{"formula": "splitting of MoO(C₂H₅)Cl₂* into co-products MoOCl₂* and C₂H₅* on the (110) face of molybdenum", "xc": "rev-vdW-DF2", "remark": "this method puts whole depositions too far uphill", "ΔE of reaction with adsorbates at infinite separation [eV]": -0.28}
{"formula": "the reaction cyclo[CCCHCHCH]* → CHCHCHCC* on Al-terminated θ-CuAl2(001)", "xc": "RPBE//rev-vdW-DF2", "remark": "not checked against measurements; the surface itself rearranges", "ΔE of reaction with adsorbates at infinite separation [eV]": 0.97}
{"formula": "RuO₂(ads) → RuO(ads) + O(ads) on Ru(0001) at a N precoverage of 5.9 nm⁻²", "case": "A = 1.02 nm²", "xc": "r2SCAN+rVV10//rev-vdW-DF2", "remark": "this method puts whole depositions too far uphill", "ΔE of reaction with adsorbates at infinite separation [eV]": -0.45}
{"formula": "reaction TaCp(CO)3* → TaCp(CO)2* + CO* on Al-terminated Al3Ta(110)", "xc": "r2SCAN+rVV10//rev-vdW-DF2", "remark": "this method puts whole depositions too far uphill", "ΔE of reaction with adsorbates at infinite separation [eV]": -0.13}